CCSD(T)//ωB97X-D3(BJ) run on dissociative electron capture by gaseous PdO(OH) to give Pd(OH)⁻ and atomic oxygen (remark: not checked against measurements) finished: thermochemical onset at 0 K = 1.33 eV
CCSD(T)//ωB97X-D3(BJ) run on gas-phase dissociative ionization e⁻ + RuCp(CO) → RuCp + CO⁺ + 2 e⁻ (remark: not checked against measurements; some of this molecule's thresholds have a large triples correction) finished: thermochemical onset at 0 K = 16.34 eV
CCSD(T)//ωB97X-D3(BJ) run on gas-phase ion-pair dissociation e⁻ + PFCl₂ → PFCl⁺ + Cl⁻ + e⁻ (remark: not checked against measurements) finished: thermochemical onset at 0 K = 8.59 eV
ωB97M-V//ωB97X-D3(BJ) run on gas-phase dissociative ionization e⁻ + Si(tBu)F2 → Si(tBu)F⁺ + F + 2 e⁻ (remark: not checked against measurements) finished: thermochemical onset at 0 K = 13.10 eV
ωB97M-V//ωB97X-D3(BJ) run on the gas-phase ion-pair formation e⁻ + Ca(allyl)2 → Ca(allyl)⁺ + allyl⁻ + e⁻ (remark: not checked against measurements) finished: thermochemical onset at 0 K = 7.29 eV
r2SCAN-D4//ωB97X-D3(BJ) run on gas-phase ion-pair formation e⁻ + SiEtF2 → SiEtF⁺ + F⁻ + e⁻ (remark: not checked against measurements) finished: thermochemical onset at 0 K = 10.44 eV
ωB97M-V//ωB97X-D3(BJ) run on the gas-phase dissociative electron attachment e⁻ + OBr2 → BrO + Br⁻ (remark: not checked against measurements) finished: thermochemical onset at 0 K = -2.00 eV
ωB97M-V//ωB97X-D3(BJ) run on the gas-phase dissociative ionization e⁻ + Ti(NMe2)2(OH)2 → Ti(NMe2)(OH)2 + NMe2⁺ + 2 e⁻ (remark: not checked against measurements; a ground state's spin is unsure; the ion is taken intact, though it has a lower isomer) finished: thermochemical onset at 0 K = 11.74 eV
CCSD(T)//ωB97X-D3(BJ) run on electron-impact fragmentation of AsO₂(OH) gas into the positive ion AsO₂⁺ and the negative ion OH⁻ (remark: not checked against measurements) finished: thermochemical onset at 0 K = 12.16 eV
B2GP-PLYP-D3(BJ)//ωB97X-D3(BJ) run on gas-phase dissociative ionization e⁻ + Ge(O)Me → GeO + CH3⁺ + 2 e⁻ (remark: not checked against measurements) finished: thermochemical onset at 0 K = 10.18 eV
PBE0-D3(BJ)//ωB97X-D3(BJ) run on gas-phase dissociative electron attachment e⁻ + SnMe3(O2CH) → SnMe2(O2CH) + CH3⁻ (remark: not checked against measurements) finished: thermochemical onset at 0 K = 2.96 eV
PBE0-D3(BJ)//ωB97X-D3(BJ) run on Cl⁻ production by DEA to gas-phase AlCl₂(NSi₂H₆) with AlCl(NSi₂H₆) as the neutral fragment (remark: not checked against measurements) finished: thermochemical onset at 0 K = 1.39 eV
r2SCAN-D4//ωB97X-D3(BJ) run on gas-phase dissociative ionization e⁻ + MeCH=NH → HCNH⁺ + CH3 + 2 e⁻, parent molecule: ethanimine finished: thermochemical onset at 0 K = 10.83 eV
PBE0-D3(BJ)//ωB97X-D3(BJ) run on gas-phase dissociative ionization e⁻ + TeH(SiMe3) → Te(SiMe3) + H⁺ + 2 e⁻ (remark: not checked against measurements) finished: thermochemical onset at 0 K = 16.32 eV
PBE0-D3(BJ)//ωB97X-D3(BJ) run on gas-phase ion-pair formation e⁻ + Ir(allyl)(CO)3 → Ir(allyl)(CO)2⁻ + CO⁺ + e⁻ (remark: not checked against measurements) finished: thermochemical onset at 0 K = 14.24 eV
ωB97M-V//ωB97X-D3(BJ) run on gas-phase dissociative ionization e⁻ + MoO2Et → Mo(O)Et + O⁺ + 2 e⁻ (remark: not checked against measurements) finished: thermochemical onset at 0 K = 20.43 eV
ωB97M-V//ωB97X-D3(BJ) run on the gas-phase ion-pair formation e⁻ + SiH2(NHtBu) → SiH(NHtBu)⁺ + H⁻ + e⁻ (remark: not checked against measurements) finished: thermochemical onset at 0 K = 9.22 eV
PBE0-D3(BJ)//ωB97X-D3(BJ) run on gas-phase dissociative ionization e⁻ + SiMe3(dmae) → SiMe3⁺ + dmae + 2 e⁻, dmae: 2-dimethylaminoethoxo (remark: not checked against measurements) finished: thermochemical onset at 0 K = 10.90 eV
CCSD(T)//ωB97X-D3(BJ) run on dissociative electron capture by gaseous H₂NO to give NH₂⁻ and atomic oxygen (remark: not checked against measurements) finished: thermochemical onset at 0 K = 2.97 eV
r2SCAN-D4//ωB97X-D3(BJ) run on gas-phase ion-pair formation e⁻ + SnH3(SiMe3) → SnH2(SiMe3)⁺ + H⁻ + e⁻ (remark: not checked against measurements) finished: thermochemical onset at 0 K = 9.06 eV
CCSD(T)//ωB97X-D3(BJ) run on the gas-phase dissociative ionization e⁻ + MoCl2(NH2) → MoCl(NH2)⁺ + Cl + 2 e⁻ (remark: not checked against measurements) finished: thermochemical onset at 0 K = 11.86 eV
B2GP-PLYP-D3(BJ)//ωB97X-D3(BJ) run on the gas-phase ion-pair formation e⁻ + CdO → Cd⁺ + O⁻ + e⁻ (remark: not checked against measurements; the neutral has a lower form) finished: thermochemical onset at 0 K = 8.10 eV
PBE0-D3(BJ)//ωB97X-D3(BJ) run on neutral loss of OAc on electron ionization of gaseous SnCl₃(OAc) (products: SnCl₃⁺ + OAc + 2 e⁻) (remark: not checked against measurements) finished: thermochemical onset at 0 K = 12.06 eV
PBE0-D3(BJ)//ωB97X-D3(BJ) run on the gas-phase dissociative electron attachment e⁻ + AlHF2 → AlHF⁻ + F (remark: not checked against measurements) finished: thermochemical onset at 0 K = 5.27 eV